DFT results

Compound	Space group	Case	Theory	Remark	Core-level Ir 4f binding-energy shift (relative to Ir on C's site at charge +1) [eV]	Initial-state part of the Ir 4f shift (relative to Ir on C's site at charge +1) [eV]	Final-state (screening) part of the Ir 4f shift (relative to Ir on C's site at charge +1) [eV]
C	Fd-3m	Ir on C's site, charge -1, atom: Ir with 13 C at 1.84 to 2.58 Å, part of the defect	r2SCAN ΔSCF	such values missed their lab check, which had only other elements; the frozen core may make Ir's shifts too large	-3.46	-3.46	0.00